Calculated properties

TiNi2Zn (Fm-3m) (gap: HSE06, wavelength: 438, period: 120, width: 36, height: 180) was studied in Meep, on r2SCAN, where its wire-grid polarizer extinction ratio at 438 nm equals 43.0 dB and its transmission of the wire grid at 438 nm equals 62 %.